DFT results

crystal & symmetry & case & theory & remark & surface energy [J/m2] \\
\hline
Ca3V2O8 & C2/m & (201) surface & r2SCAN+U & - & 0.71 \\
Ta$_4$Nb$_3$WSi$_{16}$ & P222, #16 & (111) surface plane & r²SCAN & - & 1.96 \\
CoSc$_2$SbI$_2$ & P3m1, #156 & (0001) surface plane, non-spin-polarized & r2SCAN+rVV10 & - & 0.12 \\
K2Hg & P63/mmc & (20-23) surface & r2SCAN+rVV10 & - & 0.09 \\
Hf$_2$ZrTa$_2$Fe$_2$Os$_5$Ir$_3$Al$_5$ & C2, #5 & (110) surface plane, non-spin-polarized & r²SCAN & may be polar & 3.11 \\
Ca$_4$Al$_6$O$_{12}$(O$_2$) & R3m, #160 & (10$\bar{1}$1) surface plane & r²SCAN & may be polar & 1.49 \\
Sr$_2$CaF$_6$ & P$\bar{3}$m1, #164 & (0001) surface plane & r2SCAN+rVV10 & - & 0.51 \\
Y$_6$Mg$_3$O$_2$N$_2$Se$_6$F$_2$ & P$\bar{1}$, #2 & ($\bar{1}$11) surface plane & r2SCAN+rVV10 & - & 0.84 \\